Y2Co7 (R-3m) | r2SCAN | Bader partial charge averaged over Y sites 1.58 e | Bader partial charge averaged over Co sites -0.45 e
Rb$_{2}$LaNb$_{2}$O$_{7}$ (No. 63) | r2SCAN | Bader partial charge averaged over Rb sites 0.85 e | Bader partial charge averaged over La sites 2.16 e | Bader partial charge averaged over Nb sites 2.65 e | Bader partial charge averaged over O sites -1.31 e
Cu$_{3}$Mn(SeO$_{3}$)$_{4}$ (No. 2) | r²SCAN+U | Bader partial charge averaged over Cu sites 1.27 e | Bader partial charge averaged over Mn sites 1.59 e | Bader partial charge averaged over Se sites 2.08 e | Bader partial charge averaged over O sites -1.14 e
Rh$_{5}$Zn$_{6}$ (No. 71) | r2SCAN | Bader partial charge averaged over Rh sites -0.52 e | Bader partial charge averaged over Zn sites 0.43 e